Compound	Space group	Case	Theory	Remark	Result
BaCu₂HfTe₄	I222, #23	-	r2SCAN	-	lowest zone-center optical phonon frequency (negative if imaginary) -44.84 cm-1; average ε∞ 7.507; directionally averaged long-wavelength refractive index 2.740
MgBeGe₂P₄	I4̄, #82	constrained to the MgBeSi₂P₄ lattice	PBEsol+D3(BJ)	-	theoretical electronic band gap 1.14 eV
ScHfZr₃	Cm, #8	-	PBEsol	without LO-TO splitting	highest optical phonon frequency at Γ 201 cm-1
BeZn₂S₂Se	I4̄m2, #119	-	PBEsol on HSE06 bands with spin–orbit coupling	-	directionally averaged electron mobility at room temperature 458.6 cm²/Vs; basal-plane electron mobility at room temperature 458.6 cm²/Vs; mobility of electrons parallel to the c axis at room temperature 458.6 cm²/Vs; hole mobility μh at room temperature (averaged over directions) 86.84 cm²/Vs; hole drift mobility μp (⊥ c, T = 300 K) 97.43 cm²/Vs; hole mobility along the c axis at room temperature 65.65 cm²/Vs
Zn₅S₃Se₂	C2, #5	-	r2SCAN	-	atomic volume 20.8 Å³ per atom
Al5P2AsSb2	R3m	-	PBEsol	-	atomic volume 24.2 Å³ per atom
AlZn₂SbSO₅	P1, #1	-	r2SCAN	-	lowest zone-center optical phonon frequency (negative if imaginary) 74.90 cm-1; average ε∞ 4.709; directionally averaged long-wavelength refractive index 2.170
B₇NSb₆	I4̄m2, #119	-	LDA	-	density of states N(E) averaged over approximately EF ± 0.4 eV 0.076 states/eV per atom
Ni₂Ag₃	R3̄m, #166	constrained to the Pt₂Ag₃ lattice	HSE06	-	total magnetic moment per atom 0.43 μB/atom
AgPbIrH6	P3m1	-	LDA	-	mh* (harmonic average over directions) 0.659 mₑ
IrPtSn4	P4/mmm	-	r2SCAN	-	density of states N(E) averaged over approximately EF ± 0.2 eV 0.244 states/eV per atom; ħω_p (directional average) 5.111 eV; intraband plasma frequency ωp (E ∥ ab) 5.257 eV; product of resistivity and electron mean free path, averaged over directions 19.92 10⁻¹⁶ Ω m²; ab-plane ρ × λ 18.91 10⁻¹⁶ Ω m²; c-axis resistivity–mean free path product 22.33 10⁻¹⁶ Ω m²
MgIn₂GeN₄	I4̄2m, #121	constrained to the MgIn₂SnN₄ lattice	PET-OMat-S (machine-learned potential)	-	lowest zone-center optical phonon frequency (negative if imaginary) 127.6 cm-1